First-principles data

Task: estimate the r²SCAN+rVV10 result for Ag2F(10-10) deposited on CsGeI3(11-20) (remark: this method failed a lab check: work of separation).
Answer: work of separation 0.546 J/m²

Task: estimate the r²SCAN+rVV10 result for SnS(100) deposited on CaZn2P2(0001).
Answer: work of separation 0.497 J/m², shortest distance across 2.58 Å and interface dipole -0.631 eV

Q: What does r²SCAN+rVV10 give for the cubic perovskite-type KTaO3(110)–Rh(001) interface (remark: this method failed a lab check: a work of adhesion's change between two substrates)?
A: The work of separation is 1.36 J/m², the work of adhesion (at most twice the metal's surface energy) is 1.36 J/m² and the contact angle is 124 degrees.

Task: estimate the r²SCAN+rVV10 result for SnS(100) deposited on Sr2Ta2O7(010).
Answer: work of separation 0.412 J/m², shortest distance across 2.57 Å and interface dipole -0.0141 eV

Task: estimate the r²SCAN+rVV10 result for RbMnF3(110) deposited on cubic ZrO2(110).
Answer: work of separation 1.46 J/m², shortest distance across 1.97 Å and interface dipole 1.18 eV

Q: What does r²SCAN+rVV10 give for BaCeO3(010) deposited on InGaSb2(001) [zincblende (100)]?
A: The work of separation is 1.01 J/m², the shortest distance across is 1.86 Å and the interface dipole is -2.66 eV.

Task: estimate the r²SCAN+rVV10 result for BaF2(111) deposited on Ag2O3(110).
Answer: work of separation 0.509 J/m², shortest distance across 2.32 Å and interface dipole -0.480 eV

Q: What does r²SCAN+rVV10 give for Pt(100) deposited on LaPd3(100)?
A: The work of separation is 3.86 J/m², the shortest distance across is 2.71 Å and the contact potential is 2.79 eV.

Q: What does r²SCAN+rVV10 give for TaC(100) deposited on YB2(10-11), coincidence cell 2?
A: The work of separation is 2.35 J/m², the shortest distance across is 1.64 Å and the contact potential is 0.449 eV.

Q: What does r²SCAN+rVV10 give for P-1 In4Sn3O12(001) on P63/mmc InSe(0001)?
A: The work of separation is 0.319 J/m², the shortest distance across is 2.88 Å and the interface dipole is 0.485 eV.

Task: estimate the r²SCAN+rVV10 result for P63/mmc C(0001) on R-3 CaPdF6(01-12) (remark: this method failed a lab check: work of separation).
Answer: work of separation 0.258 J/m²

Q: What does r²SCAN+rVV10 give for TiC(100) deposited on TaC(100)?
A: The work of separation is 4.51 J/m², the shortest distance across is 2.15 Å and the contact potential is 0.968 eV.